Simulation summary

[LDA] CsK2InCl6 (R3), +1% biaxial strain in the (0001) plane: total energy per atom referenced to zero strain = 0.569 meV per atom, mean in-plane stress (negative in compression) = 0.294 GPa
[PBEsol] V₂In (I4/mmm), (001) biaxial strain, ε = -3%: calculated band gap = 0.00 eV
[PBEsol] Pb₅S₄Te (P3m1): hole conductivity effective mass (directional harmonic mean) = 0.640 m_e, C11 = 40.74 GPa, C12 = 43.72 GPa, C13 = 25.78 GPa, C33 = 36.62 GPa
[PBEsol] NiAl₄Sn (P4/mmm): N(E) within ~0.2 eV of EF = 0.325 states/eV per atom, polycrystalline shear modulus in the Voigt-Reuss-Hill approximation = 36.25 GPa, Young's modulus (Voigt–Reuss–Hill average) = 95.31 GPa, C11 = 161.9 GPa, C12 = 49.19 GPa, C13 = 50.57 GPa
[PBEsol] AuS₂ (Pa-3): minimum optical phonon frequency ω_min at the Γ point (imaginary modes negative) = 36.78 1/cm
[r2SCAN] CrCo₅ (P-62m), lattice fixed to that of CrIr₅ (remark: doubtful): total magnetic moment per atom = 2.22 Bohr magnetons per atom
[r2SCAN] InAlSb₂ (Pmn2₁): ρ_calc = 4.977 g/cm³, average distance from each atom to its closest neighbor = 2.708 Å, a-axis lattice constant = 4.486 Å, b-axis length = 7.772 Å, c-axis length = 7.375 Å
[r2SCAN+D3(BJ)-ATM+SOC] KLuSe2 (P-3m1), -2% biaxial strain in the (10-10) plane: V/N = 26.9 Å3/atom
[Stillinger-Weber (force field)] zinc-blende ZnS (F-43m), +1.6% biaxial strain in the (110) plane: minimum optical phonon frequency ω_min at the Γ point (imaginary modes negative) = 463.7 1/cm
[PBEsol] Sr₂Sc₂Si₂O (I4/mmm): calculated band gap = 0.00 eV
[HSE06] Lu₂AgC (R-3m): N(E) within ~0.2 eV of EF = 0.742 states/eV per atom, average electron speed at the Fermi level = 3.826 10⁵ m/s
[MACE-MPA-0 (machine-learned potential)] Hf₂SnPtS₈ (C2/m): bulk elastic modulus = 44 GPa